Computed values

- ZnInGaO4 (R3m), Na on In's site, ordered model, charge -2: DFT (r2SCAN) Na displacement from the ideal lattice site 0.01 Å
- monoclinic HfO2 (P21/c), Na on Hf's site, charge -3: DFT (r2SCAN) Na displacement from the ideal lattice site 0.06 Å